Within r2SCAN meta-GGA, N on Ge's site in diamond-cubic Ge (Fd-3m) (net spin 0 μB at charge +1 and 1 μB at charge 0) (remark: this method missed its lab check) is found to have a transition level above valence band (+1/0) of 0.06 eV and a transition level below conduction band (+1/0) of 0.38 eV.

Within r2SCAN+rVV10 with HSE06 band edges, a substitutional Fe impurity at the W site in 2H-tungsten(IV) selenide (P6₃/mmc, No. 194) (remark: less sure for a partly filled d or f shell; a charge may not be stable; this method missed its lab check) is found to have a transition level above valence band (-1/-2) of 1.28 eV, a transition level below conduction band (-1/-2) of 0.23 eV, a transition level above valence band (-2/-3) of 1.50 eV and a transition level below conduction band (-2/-3) of 0.01 eV.

Within HSE06 hybrid DFT, the Si–vacancy complex (Si_La–V_O) in hexagonal lanthanum(III) oxide (P3̄m1, No. 164) (global-minimum configuration found for each charge state) (remark: not checked against measurements) is found to have a transition level above valence band (+3/+2) of 3.71 eV.

An interstitial Zn atom in zinc-blende gallium(III) antimonide was studied in HSE06 hybrid DFT (remark: an unsure finite-size correction; a lower state may be missing; spin-orbit coupling matters here, and is left out; this method missed its lab check), where its transition level above valence band (+1/0) equals 0.44 eV and its transition level below conduction band (+1/0) equals 0.43 eV.

A substitutional Br impurity at the O site in zircon-type ZrSiO₄ was studied in r2SCAN with HSE06 band edges (remark: the host's gap may be too narrow; the carriers probably lie mostly on the host's atoms; this method missed its lab check), where its transition level above valence band (+1/-1) equals 4.86 eV and its transition level below conduction band (+1/-1) equals 1.59 eV.

A vacancy of Ga in InGaZnO4 (P2/m) (with its cations ordered, in its lowest form at each charge) was studied in DD-r2SCAN (remark: a doubtful state; not checked against measurements), where its transition level above valence band (0/-3) equals 2.15 eV, its pressure coefficient of the transition level's height above the valence band (0/-3) equals 0 meV/GPa and its pressure coefficient of the transition level's depth below the conduction band (0/-3) equals 23 meV/GPa.

Within HSE06 (relaxed in HSE06), nitrogen substituting for oxygen in amorphous indium zinc oxide with In:Zn = 1:5 (at an O site with original bond lengths of 1.90, 1.91 and 1.92 Å (Zn–O) and 2.30 Å (In–O)) (remark: a learned potential made the glass; not checked against measurements, and a related check on crystals missed; one site in one model; may include the glass's own relaxation) is found to have a transition level above valence band (+1/-1) of 1.18 eV.

Within HSE06 hybrid DFT, a substitutional B impurity at the C site in 4H-carborundum (global-minimum configuration found for each charge state) (remark: not checked against measurements) is found to have a transition level above valence band (+1/0) of 0.18 eV, a pressure coefficient of the transition level's height above the valence band (+1/0) of 1 meV/GPa and a pressure coefficient of the transition level's depth below the conduction band (+1/0) of 2 meV/GPa.

A substitutional Mn impurity at the In site in bixbyite indium sesquioxide (Ia3̄, No. 206) (substitutional on Wyckoff letter d (multiplicity 24), surrounded by 6 oxygen atoms averaging 2.19 Å away) was studied in r2SCAN with HSE06 band edges (remark: a lower state may be missing; less sure for a partly filled d or f shell; the host's gap may be too narrow; this method missed its lab check), where its transition level above valence band (+1/0) equals 2.15 eV and its transition level below conduction band (+1/0) equals 0.46 eV.

Within HSE06 hybrid DFT, a substitutional Si impurity at the N site in wurtzite aluminium nitride (P6₃mc, No. 186) (global-minimum configuration found for each charge state) (remark: not checked against measurements) is found to have a transition level above valence band (0/-1) of 2.91 eV, a pressure coefficient of the transition level's height above the valence band (0/-1) of 11 meV/GPa and a pressure coefficient of the transition level's depth below the conduction band (0/-1) of 33 meV/GPa.

Sn substituting for Se in free-standing monolayer 1T-PtSe₂ was studied in dielectric-dependent range-separated hybrid r2SCAN (remark: an unsure charge correction; a charge is only barely stable; such values missed their lab check), where its transition level above valence band (-1/-2) equals 2.38 eV, its transition level below conduction band (-1/-2) equals 0.10 eV and its transition level relative to the vacuum level (-1/-2) equals -4.06 eV.

a single Mo atom adsorbed on a suspended h-BN monolayer was studied in r2SCAN+rVV10 (remark: such values missed their lab check), where its transition level above valence band (+1/0) equals 0.98 eV and its transition level relative to the vacuum level (+1/0) equals -5.06 eV.